Calculated properties

Formula & System & Theory & Remark & Binding energy (positive if bound) relative to interstitial H 5.3 Å into the amorphous In3GaZn2O8 (Fermi level at the VBM of amorphous In3GaZn2O8) [eV] & Binding energy (positive if bound) relative to interstitial H 5.3 Å into the amorphous In3GaZn2O8 (Fermi level at mid-gap of amorphous In3GaZn2O8) [eV] & Binding energy (positive if bound) relative to interstitial H 5.3 Å into the amorphous In3GaZn2O8 (Fermi level at the CBM of amorphous In3GaZn2O8) [eV] \\
\hline
carbon substituting for oxygen together with added hydrogen near the amorphous Al2O3/amorphous In3GaZn2O8 interface & within non-crystalline Al2O3, 0.3 Å from interface no. 1 & r2SCAN & one site in one model; includes a wider rearrangement of the stack; an unsure charge correction; the passivant doesn't stay bonded at the defect; not checked against measurements & -0.58 & -0.58 & -0.58 \\